A neutral missing In atom in orthorhombic Ca5InSi2 in No. 69 (periodic cell with 32 atoms) was studied in MS-B86bl, where its N(E) within ~0.4 eV of EF equals 0.499 states/eV per atom. A neutral missing Ru atom (next to 5 Pt and 7 Ru) in orthorhombic Pt3Ru5 in No. 35 (periodic cell with 32 atoms) was studied in DFT-PBEsol, where its N(E) within ~0.4 eV of EF equals 1.153 states/eV per atom. Hf on the Ti site in L12 Ir3Ti in No. 221 (sublattice concentration 1/8) was studied in MVS, where its N(E) within ~0.4 eV of EF equals 0.597 states/eV per atom. Lu on the Ti site in 1T-titanium diselenide (Lu doping level: 25%) was studied in LDA (VWN), where its N(E) within ~0.4 eV of EF equals 0.302 states/eV per atom. A neutral Zr-on-Sb antisite (5-fold site) in orthorhombic InSb2Zr in No. 38 (periodic cell with 24 atoms) was studied in BLYP, where its N(E) within ~0.4 eV of EF equals 0.483 states/eV per atom. Within MVS, Ag substituting for Au in AuCu2 in I4/mmm (20% Ag) is found to have a N(E) within ~0.4 eV of EF of 0.271 states/eV per atom. Pt on the Pd site (12-fold site) in tetragonal AgPd5Se in No. 123 (sublattice concentration 1/20) was studied in r²SCAN+rVV10, where its N(E) within ~0.4 eV of EF equals 0.512 states/eV per atom. A neutral missing Se atom (site 2 of 5) in trigonal Pt2SSe5Ti in No. 156 (periodic cell with 36 atoms) was studied in HSE06+D3(BJ), where its N(E) within ~0.4 eV of EF equals 0.156 states/eV per atom. A neutral Zr self-interstitial in tetragonal Zn3Zr2 in No. 127 (periodic cell with 30 atoms) was studied in r²SCAN+SOC, where its N(E) within ~0.4 eV of EF equals 0.611 states/eV per atom. Within DFT (LDA), monoclinic BiO4Ru in No. 14 is found to have a N(E) within ~0.4 eV of EF of 0.590 states/eV per atom. Within DFT (r2SCAN), Ni on the Rh site in tetragonal AgMg5Rh in No. 123 (sublattice concentration 1/4) is found to have a N(E) within ~0.4 eV of EF of 0.405 states/eV per atom. Within WC, Al substituting for Si in Rh3Si in I4/mcm (1 in 8) is found to have a N(E) within ~0.4 eV of EF of 0.909 states/eV per atom. Within DFT (r2SCAN), Sc3ZnO in Pm-3m is found to have a N(E) within ~0.4 eV of EF of 0.436 states/eV per atom, a polycrystalline shear modulus in the Voigt-Reuss-Hill approximation of 83.50 GPa, an E_Hill of 199.4 GPa, an elastic tensor component C11 of 222.3 GPa, an elastic tensor component C12 of 51.94 GPa and an elastic tensor component C44 of 82.40 GPa. Within revTPSS, tetragonal Pd2Si2Yb in No. 139 is found to have a N(E) within ~0.4 eV of EF of 0.520 states/eV per atom. Within DFT-PBEsol, MnRu7Si4 in Cm (close pair) is found to have a N(E) within ~0.4 eV of EF of 0.788 states/eV per atom, a degree of spin polarisation around EF of -1.16 %, a cell spin magnetic moment of 4.088 μ_B and a maximum local spin moment of 2.311 μ_B. Pb on the In site in hexagonal InMg3 in No. 194 (sublattice concentration 1/12) was studied in HSE12s, where its N(E) within ~0.4 eV of EF equals 0.395 states/eV per atom. A neutral Mo-on-Ir antisite in cubic Cr4IrMo in No. 216 (periodic cell with 24 atoms) was studied in DFT-PBEsol, where its N(E) within ~0.4 eV of EF equals 1.092 states/eV per atom. A neutral H interstitial in orthorhombic Ni3PtZn4 in No. 47 (periodic cell with 32 atoms) was studied in DFT (r2SCAN), where its N(E) within ~0.4 eV of EF equals 0.307 states/eV per atom. Within DFT (r2SCAN), Sb substituting for Ge (site 1 of 3) in Ge5Te6 in C2/m (1 in 15) is found to have a N(E) within ~0.4 eV of EF of 0.472 states/eV per atom. A neutral missing Nb atom in tetragonal Nb2Pd9Zn in No. 123 (periodic cell with 24 atoms) was studied in DFT (r2SCAN), where its N(E) within ~0.4 eV of EF equals 0.637 states/eV per atom. orthorhombic B2TiW in No. 38 was studied in hybrid DFT (HSE06), where its N(E) within ~0.4 eV of EF equals 0.170 states/eV per atom. Within hybrid DFT (HSE06), a neutral Sb-on-Pd antisite (site 2 of 3) in Sr3Pd4Sb4 in Pmmm (33-atom cell) is found to have a N(E) within ~0.4 eV of EF of 0.306 states/eV per atom. Within BEEF-vdW, Ge substituting for Bi (site 2 of 2) in Bi3Se4 in R-3m (1 in 12) (remark: doubtful) is found to have a N(E) within ~0.4 eV of EF of 0.332 states/eV per atom. A neutral missing Rh atom in tetragonal RhSnSr in No. 129 (periodic cell with 24 atoms) was studied in DFT (r2SCAN), where its N(E) within ~0.4 eV of EF equals 0.677 states/eV per atom.